Calculations on the (110) surface of thorium disilicide (ThSi2) (space group I41/amd) (5.8 Å film) with PBEsol yield a γ_surf of 1.16 J m-2.